Simulation summary

CCHCCCHCHCC(ads) → CCCHCHCC(ads) + CHC(ads) on Rh(100) was studied in rev-vdW-DF2 (remark: the barrier may be too low, as DFT didn't follow the whole path), where its stretched C–C distance of the dissociating bond in the transition state equals 1.93 Å, its imaginary frequency of the transition state (magnitude, rigid slab) equals 278 cm^-1, its q_ads(TS), net Bader charge equals -1.17 e and its ΔE_ZPE‡ for the forward reaction equals -0.08 eV.

CCHC(O)O(ads) → CHC(ads) + CO₂(ads) on Pt(111) was studied in rev-vdW-DF2, where its stretched C–C distance of the dissociating bond in the transition state equals 2.16 Å, its imaginary frequency of the transition state (magnitude, rigid slab) equals 474 cm^-1, its q_ads(TS), net Bader charge equals -0.42 e and its ΔE_ZPE‡ for the forward reaction equals -0.10 eV.

CHCHCCO(ads) → CHCHC(ads) + CO(ads) on Ir(100) was studied in rev-vdW-DF2, where its stretched C–C distance of the dissociating bond in the transition state equals 1.94 Å, its imaginary frequency of the transition state (magnitude, rigid slab) equals 504 cm^-1, its q_ads(TS), net Bader charge equals -0.64 e and its ΔE_ZPE‡ for the forward reaction equals -0.05 eV.